{"formula": "V Σ5(310) GB with C", "xc": "PBE", "grain boundary segregation energy [eV per solute]": -1.63, "strengthening/embrittling energy (positive if embrittling) [eV per solute]": -1.25, "energy of segregation of the least tightly bound solute [eV]": -1.63, "expansion normal to the grain boundary [Å]": 0.234}
{"formula": "Ir Σ5(210) GB with Hf", "xc": "PBE", "grain boundary segregation energy [eV per solute]": -0.870, "strengthening/embrittling energy (positive if embrittling) [eV per solute]": -0.413, "energy of segregation of the least tightly bound solute [eV]": -0.870, "expansion normal to the grain boundary [Å]": 0.969}
{"formula": "Fe Σ3(111) grain boundary co-doped with Ta and Ti", "xc": "spin-polarised PBE", "grain boundary segregation energy [eV per solute]": -0.706, "energy of segregation of the least tightly bound solute [eV]": -0.665, "expansion normal to the grain boundary [Å]": 1.41}
{"formula": "N-segregated Σ5(210) grain boundary in Ta (two solute atoms)", "xc": "PBE", "grain boundary segregation energy [eV per solute]": -0.486, "strengthening/embrittling energy (positive if embrittling) [eV per solute]": -0.451}